With PBE+D3(BJ), we obtain for Pt2SSe3 (Pm) a mass density of 9.513 g/cm^3 and a mean NN distance of 2.465 Å.
Calculations on SrTl (Pm-3m) (biaxially strained by +2.4% in the (001) plane) with DFT (PBEsol) yield a mass density of 7.221 g/cm^3, a mean NN distance of 3.521 Å, a shortest center-to-vertex distance in the Tl coordination polyhedron of 3.521 Å, a longest Tl bond length in the first coordination shell of 3.521 Å and an out-of-plane strain ε⊥ for the (001) orientation of -1.720 %.
With DFT (PBE), we obtain for TaMoCo2Al4 (Pmm2) (remark: not the ground state) a mass density of 7.260 g/cm^3, a mean NN distance of 2.628 Å, an a-axis length of 3.702 Å, a length of lattice vector b of 3.862 Å, a c of 8.042 Å and a mean distance between the tantalum site and the 12 closest atoms of 2.795 Å.
Measurements on RbO4Cl (Pnma) find a density of 3.01 g/cm³. Calculations on RbO4Cl (Cmcm) with DFT (PBEsol) yield a mass density of 2.590 g/cm^3, a mean NN distance of 1.700 Å, an a-axis length of 7.996 Å, a length of lattice vector b of 7.257 Å, a c of 8.172 Å and a mean distance between the rubidium site and the 8 closest atoms of 2.970 Å.